Simulation summary

| Compound | Symmetry | System | Functional | Result |
|---|---|---|---|---|
| GeO4Si | Cmmm, no. 65 | under biaxial strain of +2% in the (001) plane | DFT (PBEsol) | maximum first-shell bond length around silicon 1.846 Å; perpendicular strain ε⊥ along the (001) normal -1.060 % |
| CdFe4O8Zn | Pmmn, no. 59 | - | PBE+U | formation energy from the elements -1.56 eV/atom |
| Pb2STe | R-3m, no. 166 | - | DFT (PBEsol) | D_calc 8.134 g/cm^3; nearest-neighbor distance averaged over all atoms 3.033 Å; lattice parameter a 4.362 Å; lattice parameter c 21.34 Å; mean distance between the lead site and the 6 closest atoms 3.087 Å |
| alpha-H2LiN | - | - | DFT (PBEsol) | electron band mass 0.55 m_e |